First-principles data

With LAK on r2SCAN geometries, we obtain for a Zn atom (bonded to 3 O and 1 H; to 4 O without the defect; 1.77 Å from the defect) at an O vacancy holding two H (charge +2; as one H on metal and a hydroxyl; the missing O was bonded to 2 In, 1 Ga and 1 Zn; nearest metals Ga at 1.7 Å, Zn at 2.0 Å, In at 2.6 Å, In at 2.9 Å and Ga at 3.1 Å) in InGaZnO4 in a low-density amorphous state at 5.53 g/cm³ (remark: such values missed their lab check; a learned potential made the glass) a C_Q(⁶⁷Zn) of -24.7 MHz.
Calculations on a Zn atom (bonded to 4 O at 1.97 to 2.06 Å) in amorphous ternary oxide containing indium and zinc in a mole ratio of 1 to 1 (non-defective cell, melt-quench realization 1) with r²SCAN (remark: such values missed their lab check; a learned potential made the glass) yield a C_Q(⁶⁷Zn) of 19.5 MHz and a quadrupolar asymmetry parameter η_Q of 0.59.
With HSE06 on r2SCAN geometries, we obtain for a Zn atom (neighbours O at 2.01, 2.03 and 2.07 Å; H at 1.65 Å; nearest metal Zn at 2.63 Å; 1.65 Å from the defect) at an O vacancy holding one H (charge -1; as H on metal; the missing O was bonded to 1 In and 2 Zn; nearest metals Zn at 1.9 Å, Zn at 2.3 Å, Zn at 2.9 Å, In at 2.9 Å and Zn at 3.3 Å) in a-In–Ga–Zn–O with cation ratio In:Ga:Zn = 1:1:2 (remark: such values missed their lab check; a learned potential made the glass; it may ionize in a larger cell; metals trap two of the electrons, and in HSE06 such forms are almost never as stable as charge +1; includes a lasting rearrangement of the glass) a C_Q(⁶⁷Zn) of 37.8 MHz and a quadrupolar asymmetry parameter η_Q of 0.49.
With HSE06 on r2SCAN geometries, we obtain for a Zn atom (bonded to 4 O and 1 H; to 5 O without the defect; 1.84 Å from the defect) at an O vacancy holding one H (charge +1; as H on metal; the missing O was bonded to 1 In and 2 Zn; nearest metals Zn at 2.0 Å, Zn at 2.2 Å, In at 2.5 Å, Zn at 3.0 Å and In at 3.1 Å) in amorphous In-Ga-Zn oxide (In:Ga:Zn = 2:1:3) (remark: such values missed their lab check; a learned potential made the glass; the sign means little, as η is near 1) a C_Q(⁶⁷Zn) of 22.3 MHz.
Calculations on a Zn atom (bonded to 4 O at 1.90 to 2.04 Å) in a-In–Ga–Zn–O with cation ratio In:Ga:Zn = 4:2:3 (non-defective cell, melt-quench realization 5) with HSE06 on r2SCAN geometries (remark: such values missed their lab check; a learned potential made the glass) yield a C_Q(⁶⁷Zn) of 23.2 MHz.
With LAK on r2SCAN geometries, we obtain for a Zn atom (bonded to 4 O; 3.54 Å from the defect) at an O vacancy holding two H (charge 0; as two H on metals; the missing O was bonded to 1 Ga and 3 Zn; nearest metals Ga at 1.9 Å, Zn at 2.0 Å, Zn at 2.0 Å, Zn at 2.3 Å and Ga at 3.4 Å) in amorphous In-Ga-Zn oxide (In:Ga:Zn = 1:3:6) (remark: such values missed their lab check; a learned potential made the glass) a C_Q(⁶⁷Zn) of 19.6 MHz.
With HSE06 on r2SCAN geometries, we obtain for a Zn atom (bonded to 4 O; to 5 O without the defect; 2.42 Å from the defect) at an O vacancy (charge 0; the missing O was bonded to 2 In and 2 Zn; nearest metals In at 1.8 Å, In at 2.2 Å, Zn at 2.4 Å, Zn at 3.0 Å and Zn at 3.4 Å) in a-In–Ga–Zn–O with cation ratio In:Ga:Zn = 1:1:4 (remark: such values missed their lab check; a learned potential made the glass; it may ionize in a larger cell; the sign means little, as η is near 1) a C_Q(⁶⁷Zn) of -14.3 MHz.
Calculations on a Zn atom (bonded to 4 O; 2.89 Å from the defect) at interstitial H (charge +1; as a hydroxyl; nearest metals Zn at 2.5 Å, Zn at 2.6 Å, In at 2.8 Å, Zn at 2.9 Å and Zn at 3.0 Å) in a-In–Ga–Zn–O with cation ratio In:Ga:Zn = 2:1:2 with r²SCAN (remark: such values missed their lab check; a learned potential made the glass) yield a C_Q(⁶⁷Zn) of 24.9 MHz and a quadrupolar asymmetry parameter η_Q of 0.81.
Calculations on a Zn atom (bonded to 4 O at 1.93 to 2.11 Å) in amorphous In-Ga-Zn oxide (In:Ga:Zn = 5:1:3) (defect-free, quenched sample 2) with HSE06 on r2SCAN geometries (remark: such values missed their lab check; a learned potential made the glass) yield a C_Q(⁶⁷Zn) of 29.7 MHz.
With r²SCAN, we obtain for a Zn atom (bonded to 4 O; 2.79 Å from the defect) at interstitial H (charge +1; as a hydroxyl; nearest metals Zn at 2.3 Å, Zn at 2.4 Å, Zn at 2.5 Å, Zn at 2.6 Å and Zn at 2.7 Å) in amorphous ternary oxide containing indium and zinc in a mole ratio of 1 to 3 (remark: such values missed their lab check; a learned potential made the glass) a C_Q(⁶⁷Zn) of 14.7 MHz and a quadrupolar asymmetry parameter η_Q of 0.31.
Calculations on a Zn atom (neighbours O at 1.97, 2.04, 2.08 and 2.16 Å; nearest metal Ga at 3.15 Å; 3.43 Å from the defect) at interstitial H (charge +1; as a hydroxyl; nearest metals Ga at 2.4 Å, In at 2.7 Å, In at 2.7 Å, Ga at 3.0 Å and Zn at 3.3 Å) in amorphous In-Ga-Zn oxide (In:Ga:Zn = 1:3:2) with LAK on r2SCAN geometries (remark: such values missed their lab check; a learned potential made the glass) yield a C_Q(⁶⁷Zn) of 35.1 MHz and a quadrupolar asymmetry parameter η_Q of 0.40.
With r²SCAN, we obtain for a Zn atom (bonded to 4 O; 2.94 Å from the defect) at an O vacancy (charge +2; the missing O was bonded to 4 Zn; nearest metals Zn at 1.9 Å, Zn at 2.0 Å, Zn at 2.1 Å, Zn at 2.5 Å and Zn at 2.9 Å) in amorphous ternary oxide containing indium and zinc in a mole ratio of 1 to 5 (remark: such values missed their lab check; a learned potential made the glass) a C_Q(⁶⁷Zn) of 17.3 MHz and a quadrupolar asymmetry parameter η_Q of 0.38.
Calculations on a Zn atom (bonded to 4 O; 3.18 Å from the defect) at an O vacancy holding two H (charge +2; as one H on metal and a hydroxyl; the missing O was bonded to 3 In; nearest metals In at 2.0 Å, In at 2.3 Å, In at 2.6 Å, In at 2.9 Å and In at 3.3 Å) in a-In–Ga–Zn–O with cation ratio In:Ga:Zn = 5:1:6 with r²SCAN (remark: such values missed their lab check; a learned potential made the glass) yield a C_Q(⁶⁷Zn) of -10.2 MHz and a quadrupolar asymmetry parameter η_Q of 0.36.